Compound, Space group, Case, Method, Remark, Pair interaction energy (negative = attractive) [eV]
Au5Co3CuIn6, No. 8, far pair, HISS, doubtful: it includes the strain energy of another functional's geometry, -0.865
In4O9PZn4, No. 160, middle pair, PBEsol, doubtful: the reference from which the result counts may be unsound, 2.131
Ir4O7Se, No. 1, middle pair, PET-OMat-S (machine-learned potential), -, -0.645
NO9V4, No. 1, close pair, LDA+U, doubtful: it includes the strain energy of another functional's geometry, -0.323
Cd6Zn2S2AsSe5, Pm, close pair, GAM, doubtful: it includes the strain energy of another functional's geometry, -0.270
Au2Nb9Pd25, No. 5, far pair, HSE12s, doubtful: it includes the strain energy of another functional's geometry, 0.080
C6NaSc7, No. 1, close pair, MS1, doubtful: it includes the strain energy of another functional's geometry, 0.203
AsCd3Se3Te5Zn6, No. 1, close pair, PBEsol+D3(BJ), doubtful: it includes the strain energy of another functional's geometry, 0.101
Zn8CS7, P63mc, far pair, CHGNet 0.3.0 (machine-learned potential), -, 0.078
Pt3BSi8P6, P1, middle pair, MACE-MPA-0 (machine-learned potential), doubtful: this method may have relaxed the cell to another structure than the given one, 0.228
AsCu2Hf2S7Sc2, No. 1, close pair, PBEsol, doubtful, -0.827
Ti11PbAu4, Immm, close pair, PBEsol, doubtful, 0.241
Cd6Hg12I2Te19Zn3, No. 8, close pair, HSE06, doubtful: it includes the strain energy of another functional's geometry, 0.160
MoPt7N16, P-1, far pair, r²SCAN, doubtful, 0.032
Mg4O11SeSi4, No. 1, middle pair, PBEsol, -, -3.222
Al9Ga2InP6Sb6, No. 1, middle pair, CHGNet 0.3.0 (machine-learned potential), -, 0.008
BBa4O7, No. 1, middle pair, r²SCAN, -, -0.734
Sn6Ge14As, P1, far pair, HSE06, doubtful: it includes the strain energy of another functional's geometry, 0.337
Al10As5Ga2Sb6Si, No. 8, far pair, LDA, doubtful: it includes the strain energy of another functional's geometry, 0.142
Bi6GeO3S5, No. 67, middle pair, LDA, doubtful: it includes the strain energy of another functional's geometry, -0.487
IrSi7Y4, No. 187, middle pair, PBEsol, "doubtful: the cell, or its vacuum, may be too small for this result", 0.855
AsN5TaZr5, No. 1, far pair, r²SCAN, doubtful: the reference from which the result counts may be unsound, -1.514
HfNi7Mn8, Fd-3m, far pair, r²SCAN, doubtful, -0.050
Ba7S14Tl12Zn2, No. 1, close pair, rVV10, -, -0.747